Computed values

Au$_{3}$InSn (space group P2$_{1}$/m, no. 11) by r2SCAN → absorption of a small sphere in water (400 to 700 nm) 15 μm²/μm³, absorption of a small sphere in water (700 to 1350 nm) 2.6 μm²/μm³
Sc$_{2}$Zn$_{3}$In$_{3}$ (space group Pmmm, no. 47) by r2SCAN → absorption of a small sphere in water (400 to 700 nm) 13 μm²/μm³, absorption of a small sphere in water (700 to 1350 nm) 5.1 μm²/μm³
Ag$_{3}$Au$_{2}$In (space group C2/c, no. 15) by r2SCAN → absorption of a small sphere in water (400 to 700 nm) 24 μm²/μm³, absorption of a small sphere in water (700 to 1350 nm) 2.3 μm²/μm³
Ca$_{2}$IrAuN (space group P4/mmm, no. 123) by r2SCAN → absorption of a small sphere in water (400 to 700 nm) 24 μm²/μm³, absorption of a small sphere in water (700 to 1350 nm) 4.9 μm²/μm³
Hf$_{2}$GeSb (space group P6$_{3}$/mmc, no. 194) by r2SCAN → absorption of a small sphere in water (400 to 700 nm) 11 μm²/μm³, absorption of a small sphere in water (700 to 1350 nm) 6.7 μm²/μm³
Ca$_{3}$Al$_{2}$Ge$_{2}$ (space group C2/m, no. 12) by r2SCAN → absorption of a small sphere in water (400 to 700 nm) 15 μm²/μm³, absorption of a small sphere in water (700 to 1350 nm) 5.9 μm²/μm³
κ-Zr$_{9}$Re$_{4}$B by r2SCAN → absorption of a small sphere in water (400 to 700 nm) 11 μm²/μm³, absorption of a small sphere in water (700 to 1350 nm) 4.2 μm²/μm³
ScNi$_{3}$Ga$_{2}$ (space group P6/mmm, no. 191) by r2SCAN → absorption of a small sphere in water (400 to 700 nm) 19 μm²/μm³, absorption of a small sphere in water (700 to 1350 nm) 5.2 μm²/μm³
CaAg2Ga2 (space group I4/mmm) by r2SCAN → absorption of a small sphere in water (400 to 700 nm) 30 μm²/μm³, absorption of a small sphere in water (700 to 1350 nm) 4.5 μm²/μm³
Ag$_{4}$Zn (space group Immm, no. 71) by r2SCAN → absorption of a small sphere in water (400 to 700 nm) 28 μm²/μm³, absorption of a small sphere in water (700 to 1350 nm) 0.77 μm²/μm³
SrGaSi (space group P6$_{3}$/mmc, no. 194) by r2SCAN → absorption of a small sphere in water (400 to 700 nm) 12 μm²/μm³, absorption of a small sphere in water (700 to 1350 nm) 11 μm²/μm³
NbPd15Zn4 (space group P4/mmm) by r2SCAN → absorption of a small sphere in water (400 to 700 nm) 14 μm²/μm³, absorption of a small sphere in water (700 to 1350 nm) 4.4 μm²/μm³